Calculated properties

- Ga₄InAlSeS₅ (#8): rMS-RPBEl (remark: doubtful: it includes the strain energy of another functional's geometry) energy of formation -0.58 eV/atom
- ZnCdSn<sub>2</sub>Sb<sub>4</sub> (I-4): WC energy of formation 0.05 eV/atom
- In<sub>3</sub>AlAs<sub>4</sub> (P3m1): HSE energy of formation -0.40 eV/atom
- WAs<sub>2</sub> (C2/m): r²SCAN energy of formation -0.07 eV/atom
- Y<sub>3</sub>RhPd<sub>2</sub>In<sub>2</sub>Sn (Amm2): r²SCAN energy of formation -0.93 eV/atom
- ScPd3Au3 (R-3): HSE (remark: doubtful: it includes the strain energy of another functional's geometry) energy of formation -0.57 eV/atom
- W<sub>3</sub>S<sub>4</sub>Te<sub>2</sub> (Cm), two-dimensional (2D) nanosheet, 1L: rVV10 energy of formation -0.46 eV/atom
- Sn<sub>4</sub>PtS<sub>8</sub>Se<sub>2</sub> (P3m1): rVV10 energy of formation -0.45 eV/atom
- CuAuSn (F-43m): r²SCAN energy of formation -0.02 eV/atom
- SrAg<sub>2</sub>TeS (Cmcm): PET-MAD-S 1.6+D3(BJ) (machine-learned potential) energy of formation -0.89 eV/atom
- Hf<sub>2</sub>RhAl<sub>3</sub> (R-3m): r²SCAN energy of formation -0.75 eV/atom
- Zr2TiMoSe8 (C2/m), sheet, 1 layer: HSE (remark: doubtful: it includes the strain energy of another functional's geometry) energy of formation -1.11 eV/atom
- Ru<sub>3</sub>Rh<sub>2</sub>Co<sub>7</sub> (P3m1): GGA-PBEsol energy of formation 0.10 eV/atom
- Nb<sub>12</sub>Al<sub>5</sub>SiC<sub>6</sub> (P-62m): r²SCAN energy of formation -0.63 eV/atom
- Cd<sub>3</sub>Zn<sub>3</sub>S<sub>2</sub>Se<sub>4</sub> (Pm): GGA-PBEsol energy of formation -0.62 eV/atom
- PdV<sub>2</sub>Te<sub>6</sub> (C2/m): rVV10 energy of formation -0.25 eV/atom